First-principles data

When ZrTe6Cl6 (Pbcm) is calculated with r2SCAN+rVV10, the electron effective mass me* along the c direction is 0.69 m0, the electron m* (∥ a) is 3.7 m0 and the effective electron mass in the b direction is 6.1 m0.

When Cu4CaP2 (P42/mnm) is calculated with DFT-r2SCAN, the average interband dielectric loss factor ε″ over the 800–2500 nm band is 14.

We ran DFT-r2SCAN on Ga3IrZr2 (Cm) and found that its Im ε_inter at ħω = 3 eV is 17 and its Im ε_inter at ħω = 5 eV is 10.

When TiTl2Cl5 (Pmmm) is calculated with r2SCAN+U+rVV10, the VB1–VB2 splitting in the spin channel of the VBM is 1.21 eV.

When PtZn2Br8 (C2/m) is calculated with r2SCAN+rVV10, the conduction-band effective mass is 9.40 m0.

We ran r2SCAN+U on K2Fe(SO4)2·6H2O (P21/c) and found that its bulk-to-shear modulus ratio is 2.44, its longitudinal speed of sound is 4.36 km s⁻¹, its shear wave velocity is 2.24 km s⁻¹, its average speed of sound is 2.51 km s⁻¹, its Debye temperature (ΘD) is 341 K and its theoretical minimum κL is 1.0 W/m-K.

We ran DFT-r2SCAN on Sc3Pt2Ga3 (P-62m) (remark: metallic, and in good metals electrons carry most of the heat) and found that its bulk-to-shear modulus ratio is 2.55, its longitudinal speed of sound is 4.44 km s⁻¹, its shear wave velocity is 2.26 km s⁻¹, its average speed of sound is 2.53 km s⁻¹, its Debye temperature (ΘD) is 286 K and its theoretical minimum κL is 0.72 W/m-K.

We ran DFT-r2SCAN on InPt3Y2Si4 (P-4m2) and found that its E_form is -0.96 eV/atom.

When Tm3NdS6 (P21/m) is calculated with DFT-r2SCAN, the elastic constant C11 is 134 GPa, the elastic constant C12 is 39.7 GPa, the elastic constant C13 is 58.8 GPa, the elastic constant C22 is 143 GPa, the elastic constant C23 is 54.5 GPa and the elastic constant C33 is 147 GPa.

When CoSb2O3Br2 (P-1) is calculated with r2SCAN+U+rVV10, the size of the spin moment per cobalt atom with spin-orbit interaction included is 2.55 μ_B.

When U2Tl3KS6 (C2/m) is calculated with r2SCAN+rVV10, the nearest-neighbour U–S distance is 2.53 angstrom, the nearest-neighbour Tl–S distance is 3.05 angstrom and the nearest-neighbour K–S distance is 3.06 angstrom.

When TiCu4Se4 (I-42m) is calculated with DFT-r2SCAN, the bulk modulus B is 69 GPa.

We ran DFT-r2SCAN on the 99Ru Mössbauer spectrum of Ru3Sc3SiP2 (P-62m) and found that its Ru isomer shift relative to Ru metal is -0.34 mm/s, its Ru Mössbauer quadrupole coupling constant e²qQ is 0.25 mm/s, its Vzz(Ru) is 3.26 ×10²¹ V/m² and its Ru-site field-gradient asymmetry parameter is 0.19.

We ran DFT-HSE06 on MoSb2O6 (P-1) and found that its computed min. direct gap is 2.40 eV, its computed energy gap including spin-orbit interaction is 2.40 eV and its computed lowest direct energy gap with spin–orbit effects is 2.40 eV.

We ran DFT-r2SCAN on Sc2RaF8 (C2) and found that its E_form is -4.23 eV/atom.

When NpNa2O4 (Pbam) is calculated with DFT-r2SCAN, the size of the spin moment per neptunium atom with spin-orbit interaction included is 0.83 μ_B.